DFT results

## single oxygen vacancy with 2 extra F near the amorphous SiO2/amorphous InGaZnO4 heterointerface (model 2), distance from interface 1 into the amorphous SiO2: 1.7 Å
r²SCAN results
remark: one site in one model; includes a wider rearrangement of the stack; not checked against measurements
E_b relative to 2 free F atoms (positive if bound), E_F at the VBM of a-InGaZnO4: 9.23 eV
energy released on binding 2 free F atoms, for E_F at mid-gap of amorphous InGaZnO4: 10.74 eV